PBEsol run on intermetallic Ta2Mn7FeCd2 [Pm, No. 6] finished: mean bond length at the Fe site for 6-fold coordination = 2.399 Å, mean bond length at the Mn site for 6-fold coordination = 2.385 Å